Simulation summary

Mo (Im-3m), adsorbed atomic Cl on the (110) surface, unreconstructed, with the step along [1-11], on the vicinal (5 4 -1) surface with terraces 11.5 Å wide, one Cl per 8.1 Å of step, with Cl at the step, bonded to 2 Mo of the step's edge and 1 Mo of the terrace by GGA-PBEsol → Δz above the unrelaxed step-edge atoms 1.78 Å, lateral offset from the unrelaxed step edge toward the lower terrace -0.74 Å, shortest chlorine-molybdenum distance 2.46 Å
quartz (silica) (P3₂21, #154), arsenic incorporated on the silicon sublattice, net spin 0 μB at charge +1 and 1 μB at charge 0 by HISS (remark: one charge is never the lowest (negative U); such barriers missed their lab check, and real ones can be far lower) → E_b,p (classical, CC diagram, q = 0 before capture) 0.79 eV, Marcus-theory energy barrier to hole capture, initial charge 0 0.49 eV
amorphous InGaZnO₄ quenched at 270 K/ps, H atom (neighbours Zn at 1.65 Å (which has 3 O), Ga at 1.80 Å (4 O); nearest O at 2.48 and 2.53 Å) at an O vacancy holding one H (charge +1; as H on metal; the missing O was bonded to 1 In and 2 Zn; nearest metals Zn at 1.8 Å, In at 2.2 Å, Zn at 2.3 Å, In at 2.8 Å and Ga at 3.1 Å) by HSE06 on r²SCAN geometries (remark: such values missed their lab check, which had only other elements; a learned potential made the glass; includes a lasting rearrangement of the glass) → C_Q (e²qQ/h) of ²H 0.072 MHz, quadrupole asymmetry parameter η 0.17
OH/H-terminated Ge(100)-(2×1) (one of each per dimer, all OH on the same side of the dimer row), band of the Ge-O stretch of O bonded to Ge and Hf (mixed with the Hf-O stretch of O bonded to Ge and Hf; the higher in wavenumber of 2 such; one mode per cell) at the reacting site after the step O-H* + Hf(NMe2)4 → O-Hf(NMe2)3* + HNMe2, 1.3 nm² cell by GGA-PBEsol (remark: the product may have lower forms) → mean length of the bonds involved in the stretch 1.775 Å
dimer-reconstructed Si(100)-(2×1) surface with each dimer atom capped by one H, etch step (*Si)2(*SiH)SiF + HF(g) → (*Si)2SiF2 + *SiH2 (HF breaking the Si-Si dimer bond), 1.18 nm² cell by transition-state theory on ωB97M-V//r²SCAN+rVV10 with a CCSD(T) cluster correction (remark: r2SCAN+rVV10 missed its lab check on barriers) → log10 of the gas-surface reaction rate per open site in s⁻¹ at 1 Torr and 25 °C, gas phase as the initial state -19.7, log10 of the gas-surface reaction rate per open site in s⁻¹ at 1 Torr and 250 °C, gas phase as the initial state -9.9, log10 of the gas-surface reaction rate per open site in s⁻¹ at 1 Torr and 600 °C, gas phase as the initial state -4.5, log10 of the unimolecular rate constant in s⁻¹ at 25 °C, adsorbed state to transition state -15.5, log10 of the unimolecular rate constant in s⁻¹ at 250 °C, adsorbed state to transition state -3.5, log10 of the unimolecular rate constant in s⁻¹ at 600 °C, adsorbed state to transition state 2.9
c-[C(C(CH₃)₂)CHCHC(CH₂)CHCH]* → c-[C(C(CH₂)(CH₃))CHCHC(CH₂)CHCH]* + H* on Ru(0001) by harmonic transition-state theory on RPBE//rev-vdW-DF2 → log10 of the rate constant of the forward reaction in s⁻¹ at 200 °C 8.0, log10 of the rate constant of the forward reaction in s⁻¹ at 300 °C 8.9, log10 of the rate constant of the forward reaction in s⁻¹ at 400 °C 9.5, log10 k_b (s⁻¹ per site, unit coverages) at 300 °C 5.2, log₁₀ of the surface reaction probability per collision from the gas phase at 300 °C 0.0
wurtzite AlN (P63mc), Sc on Al's site by DD-RSH-CAM (remark: a charge may not be stable) → lowest value of q among the stable charge states -1 e
bare Ta(110) surface, surface Ta atom (bonded to H and 10 Ta; level with the adsorbate-free surface's top heavy atom; one of 2 alike) beside reacted MeOH (split into CH3O (on Ta) and H (on Ta)), coverage 0.81 per nm² by r²SCAN ΔSCF on r²SCAN+rVV10 geometries (remark: other products may be lower) → Ta 4f7/2 BE (vs. E_F, one-point calibration to experiment) 22.03 eV, ΔBE(Ta 4f7/2) vs. the substrate peak 0.47 eV, initial-state component of the Ta 4f7/2 binding energy shift with respect to the substrate line 0.58 eV, Ta 4f7/2 XPS shift due to final-state effects, measured from the substrate's own peak -0.11 eV
unsupported (110) nanosheet comprising 8 cationic layers of orthorhombic Pca21-ZrO₂, polar axis c, with 3 HCl taken up on each face per 37 Å² cell by one-shot HSE06 on r²SCAN+rVV10 orbitals and geometries (remark: not checked against measurements; sensitive to the arrangement of H) → ionization potential change ΔI compared with the bare slab (bulk valence band top to vacuum level, both faces averaged) 2.56 eV
pristine NiAl (110) facet, surface Ni atom (bonded to 6 Al and 4 Ni, and to C of the adsorbate; level with the adsorbate-free surface's top heavy atom) beside reacted Mo(CO)6 (split into C5MoO5 (on Al and Ni) and CO (on Ni)), coverage 1.08 per nm² by r²SCAN on r²SCAN+rVV10 geometries (remark: other products may be lower) → ground-state partial charge on Ni from Bader analysis -1.23 e, Bader charge of Ni with the core hole (hole charge included) -0.56 e
a-Ta₂O₅ slab with 4.7 surface OH per nm², reaction O-H* + HfCp(OMe)3 → O-Hf(OMe)3* + CpH (HfCp(OMe)3 = (cyclopentadienyl)trimethoxohafnium), 1.27 nm² cell by rev-vdW-DF2//r²SCAN+rVV10 (remark: r2SCAN+rVV10 missed its lab check on barriers; includes a rearrangement of the surface; one patch of a glass that a learned potential made; the slab has a lower form) → E_a from the adsorbed state 0.83 eV
acac(ads) + HCOOH(ads) → Hacac(ads) + HCOO(ads) on Ir(211), Hacac: acetylacetone (enol), acac: acetylacetonate by optB88-vdW//rev-vdW-DF2 (remark: the same calculation in rev-vdW-DF2 missed its lab check; the saddle is mainly another motion than the bond's breaking) → barrier height from the separately adsorbed reactants 0.31 eV
hydrolysis of the Ge-Ge bond in GeH(OH)₂-GeH₃ (a cluster model of germanium) in aqueous solution, 3 further explicit waters, in pure water, direct path with no adduct by ωB97M-V/SMD//B3LYP-D4 (remark: this method missed its lab check; ωB97M-V's barriers for Ge and SiGe are far above those from measured etch rates) → in vacuo electronic energy contribution to the free energy of activation at 25 °C 115.2 kJ/mol, ΔΔG‡_solv (continuum model, 25 °C) -2.2 kJ/mol, zero-point energy contribution to the Gibbs free energy of activation at 25 °C -11.9 kJ/mol, finite-temperature enthalpy correction to the Gibbs free energy barrier (without ZPVE) at 25 °C -2.9 kJ/mol, entropy term (-TΔS) of the free energy barrier at 25 °C 49.2 kJ/mol
gaseous SiH2(NMe2), name: (dimethylamido)dihydridosilicon by CCSD(T)//ωB97X-D3(BJ) (remark: not checked against measurements) → VIE 6.94 eV, IP_ad 6.23 eV, vertical EA 0.38 eV, adiabatic EA 1.13 eV, anion vertical electron detachment energy (VEDE) 1.92 eV
Si dangling bond (two Si and one O back bonds) near the interface of La-doped HfO₂/SiO₂/Si(001), 0.4 Å into the Si from interface 4, the lower (001) face of Si against SiO2, Fermi level at the VBM of Si, against H2 molecules by HISS (remark: one site in one model; not checked against measurements) → E^f (q = +1), H-passivated site as reference 1.07 eV, E^f (q = 0), H-passivated site as reference 1.45 eV, E^f (q = -1), H-passivated site as reference 2.96 eV
gaseous SiOClBr, name: bromochlorooxosilicon by CCSD(T)//ωB97X-D3(BJ) → VIE 11.16 eV, IP_ad 10.60 eV